- orthorhombic SiSe₂: r²SCAN+rVV10 C11 15.2 GPa, C12 11.1 GPa, C13 -1.3 GPa, C22 13.5 GPa, C23 6.3 GPa, C33 102 GPa
- tetragonal ZrAu [P4/nmm]: r²SCAN unscreened plasma frequency 4.46 eV, r.m.s. Fermi speed 5.40 ×10⁵ m/s, ρ_0λ product 13.9 ×10⁻¹⁶ Ω m², min. plasma freq. 3.91 eV, ω_p,max 4.71 eV, product of bulk resistivity and mean free path (ρ_0λ) along the optimal axis 12.3 ×10⁻¹⁶ Ω m²
- tetragonal CoRhAl₂ [P4/mmm]: r²SCAN dip position in the reflection spectrum 510 nm, R at the reflectance dip 43 %
- YFeAl [Imma]: r²SCAN 4d-projected electron count per Y site in the occupied bands 2.2, occupied Y 4d band centre relative to E_F -1.84 eV, 3d-projected electron count per Fe site in the occupied bands 6.7, occupied Fe 3d band centre relative to E_F -2.45 eV, 3p-projected electron count per Al site in the occupied bands 2.5, occupied Al 3p band centre relative to E_F -2.57 eV
- Ca3BiO3Cl3 [Pnma]: r²SCAN cell volume per atom 19.9 Å³/atom
- monoclinic TlCu(SeO₄)(OH) [P2₁/m]: r²SCAN magnitude of the Cu spin magnetic moment with spin-orbit coupling 0.69 μB
- orthorhombic ordered Hf₀.₅Ti₀.₅ [Cmcm]: r²SCAN DOS(E_F) (with SOC) 0.89 per eV per atom, spin-orbit-corrected cohesive energy E_coh 5.32 eV/atom
- monoclinic KBaAsS₃ [P2₁/c]: r²SCAN+rVV10 energy above the ground-state hull 0.0 meV per atom, E_coh 3.96 eV/atom, ρ 3.44 g/cc
- Rb2Ga2Sb2O7 [P-3m1]: r²SCAN electron effective mass in the ab plane 0.72 m0, electron effective mass along the c axis 1.4 m0
- monoclinic RbSeO₂Cl [P2₁/m]: r²SCAN shifted to the HSE06 gap long-wavelength refractive index 1.85, optical permittivity ε_opt 3.42, index of refraction at 589 nm 1.98, long-wavelength refractive-index anisotropy 0.489, double refraction for 589 nm light 0.725, E_onset (direct absorption, α = 1/μm) 3.10 eV
- orthorhombic ScTaPd₂Sn₂ [Pmn2₁]: r²SCAN electron density-of-states effective mass 1.4 m0, electron effective density of states (Nc) at 300 K 4.3e+19 per cm³, energy separation to the next conduction band 0.00 eV, m_h* 0.90 m0, m*_DOS,h 1.7 m0, VB effective density of states at 300 K 5.5e+19 per cm³
- tetragonal Ti₉ZnAl₂ [P4/mmm]: r²SCAN calculated energy gap 0.00 eV
- MgIr2B2 [I4/mmm]: r²SCAN (remark: metallic, and in good metals electrons carry most of the heat) bulk-to-shear modulus ratio 2.10, longitudinal acoustic velocity 5.58 km/s, transverse speed of sound 3.01 km/s, v_m 3.36 km/s, Θ_D 439 K, theoretical minimum κ_L 1.2 W/mK
- Y2AuSi [P21/m]: r²SCAN ε_2^inter(0.5 eV) 36, ε_2^inter(0.75 eV) 16, ε_2^inter(1 eV) 17, ε_2^inter(1.25 eV) 17, ε_2^inter(1.5 eV) 22, ε_2^inter(2 eV) 16
- orthorhombic Na₂SrBr₄ [Imma]: r²SCAN+rVV10 enthalpy of formation -2.01 eV/atom
- orthorhombic Ca₃Pt₂Ga₂ [Pbcm]: r²SCAN Pt–Ga nearest-neighbor distance 2.54 Å, Ca–Pt nearest-neighbor distance 2.99 Å, Ca–Ga nearest-neighbor distance 3.03 Å
- triclinic KTe₂F₉ [P1̄]: r²SCAN+rVV10 V_zz(K) 1.14 ×10²¹ V/m², η_Q(K) 0.98, magnitude of C_Q(K) 1.66 MHz, maximum potassium nuclear quadrupole resonance (NQR) frequency 0.952 MHz
- monoclinic Tl₂CaOsO₆ [C2/m]: r²SCAN non-SOC r2SCAN band gap 0.06 eV
- orthorhombic MgNiAl₄ [Cmcm]: r²SCAN unscreened plasma energy of the conduction electrons 6.05 eV, smallest principal value of unscreened ħω_p 4.42 eV, first (lowest) plasmon energy 15.57 eV, plasmonic figure of merit −ε′/ε″ at 633 nm 0.43, solar absorptance at zero transmittance 27 %, daylight transmission at 10 nm thickness 14 %
- monoclinic Rb₃Cd₂CrCl₉ [C2/m]: r²SCAN+SOC magnetic anisotropy energy density 0.15 MJ/m³, E_MAE 0.36 meV per magnetic atom, spin magnetisation 0.12 T
- cubic MgTiCoIr [F4̄3m]: r²SCAN 3d-projected local density of states at the Fermi level per eV per titanium atom 0.41, 3d-projected local density of states at the Fermi level per eV per cobalt atom 0.26, 5d-projected local density of states at the Fermi level per eV per iridium atom 0.16
- monoclinic Ti₂TeS₆ [C2/m]: r²SCAN+rVV10 shifted to the HSE06 gap long-wavelength refractive index 3.82, optical permittivity ε_opt 14.6, index of refraction at 589 nm 2.48, long-wavelength refractive-index anisotropy 1.557, double refraction for 589 nm light 1.131, E_onset (direct absorption, α = 1/μm) 1.02 eV
- CaZr4N6 [Cmcm]: r²SCAN energy above the ground-state hull 0.0 meV per atom, E_coh 6.67 eV/atom, ρ 5.67 g/cc
- MgPd5In2 [I4/mmm]: r²SCAN cell volume per atom 16.4 Å³/atom
- Mg3Ni4In [P4/mmm]: r²SCAN enthalpy of formation -0.13 eV/atom
- Rb2TaBr4Cl2 [C2/m]: r²SCAN+rVV10 avg. Bader vol. (Rb) 28.1 Å^3, avg. Bader vol. (Ta) 13.1 Å^3, avg. Bader vol. (Br) 36.0 Å^3, avg. Bader vol. (Cl) 30.0 Å^3
- tetragonal CoPt₂Zn [P4/mmm]: r²SCAN 3d-projected electron count per Co site in the occupied bands 7.6, occupied Co 3d band centre relative to E_F -2.74 eV, 5d-projected electron count per Pt site in the occupied bands 9.2, occupied Pt 5d band centre relative to E_F -3.55 eV, 3d-projected electron count per Zn site in the occupied bands 10, occupied Zn 3d band centre relative to E_F -7.44 eV
- tetragonal Ca₂Rh₄GeP₃ [P4̄m2]: r²SCAN B_0 146 GPa
- tetragonal YRuSn₃ [I4mm]: r²SCAN reflectance at 450 nm 52 %, reflectance at 550 nm 54 %, reflectance at 633 nm 55 %, reflectance at 650 nm 56 %
- triclinic V₂(HPO₄)₃(PO₄) [P1]: r²SCAN+U enthalpy of formation -2.15 eV/atom
- Zr2AgZn16 [R3m]: r²SCAN enthalpy of formation -0.19 eV/atom
- monoclinic C₂H₆CsNO₄S₂ [P2₁/c]: r²SCAN+SOC r2SCAN gap with SOC 6.42 eV